DFT results

Sc4GaO (space group Cmcm) | r²SCAN | density: 4.16 g/cm³ | energy above competing phases: 99 meV/atom | cohesive energy: 4.90 eV/atom | states at Fermi level: 0.64 per eV per atom
AuGaO2 (space group R-3m, rhombohedral) | r²SCAN+rVV10 | density: 10.42 g/cm³ | energy above competing phases: 3 meV/atom | cohesive energy: 4.51 eV/atom
CsRb2VTe4 (space group Cmc21, orthorhombic) | r²SCAN+rVV10 | density: 4.22 g/cm³ | energy above competing phases: 50 meV/atom | cohesive energy: 3.08 eV/atom
Nb2VMo2ReAl2 (space group C2, monoclinic) | r²SCAN | density: 9.01 g/cm³ | energy above competing phases: 52 meV/atom | cohesive energy: 5.74 eV/atom | states at Fermi level: 0.52 per eV per atom
Ba3(PO4)2 (space group R-3m) | r²SCAN | density: 5.22 g/cm³ | energy above competing phases: -143 meV/atom | cohesive energy: 5.87 eV/atom [experimental value: density 5.25 g/cm³]
Ni2In-type SrF2 (space group P63/mmc, hexagonal) | r²SCAN+rVV10 | density: 5.07 g/cm³ | energy above competing phases: 119 meV/atom | cohesive energy: 5.40 eV/atom [experimental value: SrF2 (Fm-3m): cohesive energy 1534 kJ/mol (atomization energy of the solid, per formula unit); SrF2 (fluorite, Fm-3m): density 4.277 g/cm³ (from X-ray cell)]
Ag2InGaTe4 (space group I-4, tetragonal) | r²SCAN | density: 5.84 g/cm³ | energy above competing phases: 2 meV/atom | cohesive energy: 2.86 eV/atom
β-NaGaO2 | r²SCAN | density: 3.95 g/cm³ | energy above competing phases: -115 meV/atom | cohesive energy: 4.44 eV/atom [experimental value: density 3.91 g/cm³ (β-NaFeO2 type)]
LaDyNi3P3O (space group P4/nmm, tetragonal) | r²SCAN | density: 7.18 g/cm³ | energy above competing phases: 24 meV/atom | states at Fermi level: 0.50 per eV per atom
zinc-blende ZnSe (space group F-43m) | r²SCAN | density: 5.27 g/cm³ | energy above competing phases: -527 meV/atom | cohesive energy: 2.85 eV/atom [experimental value: density 5.26 g/cm³ (theoretical density), cohesive energy 2.58 eV per atom (heats of formation)]
RbLaIn4I8 (space group I-4, tetragonal) | r²SCAN+rVV10 | density: 5.14 g/cm³ | cohesive energy: 2.96 eV/atom
K2Ti2O5 (space group C2/m, monoclinic) | r²SCAN | density: 3.01 g/cm³ | energy above competing phases: 0 meV/atom | cohesive energy: 5.72 eV/atom
Fe2Co (space group P-3m1) | r²SCAN | density: 8.24 g/cm³ | energy above competing phases: 49 meV/atom | cohesive energy: 4.80 eV/atom | states at Fermi level: 0.35 per eV per atom
Nb5Be2Si (space group I4/mcm, tetragonal) | GGA-PBEsol | density: 7.20 g/cm³ | energy above competing phases: 48 meV/atom | states at Fermi level: 0.75 per eV per atom
YTcRu (space group Amm2, orthorhombic) | r²SCAN | density: 8.87 g/cm³ | energy above competing phases: -14 meV/atom | cohesive energy: 5.84 eV/atom | states at Fermi level: 0.71 per eV per atom
V2O5 (space group I4/mmm) | r²SCAN+rVV10 | density: 3.74 g/cm³ | energy above competing phases: 64 meV/atom | cohesive energy: 5.89 eV/atom [experimental value: V2O5 (Pmmn): cohesive energy 5.56 eV per atom; V2O5 (orthorhombic, Pmmn): density 3.35 g/cm³]